Calculated properties

Ag$_7$NbS$_6$ (P1, No. 1) / HSE / computed direct gap E$_g$^dir 1.94 eV / computed band gap with SOC 1.71 eV
Cs2Ag2MgBr6 (R-3m) / HSE / computed direct gap E$_g$^dir 3.17 eV / computed band gap with SOC 3.11 eV
CsCrSn$_2$Br$_8$ (P$\bar{1}$, No. 2) / HSE / computed direct gap E$_g$^dir 2.48 eV / computed band gap with SOC 2.29 eV
C$_{15}$H$_{12}$N$_4$O (P$\bar{1}$, No. 2) / HSE / computed direct gap E$_g$^dir 3.21 eV / computed band gap with SOC 3.21 eV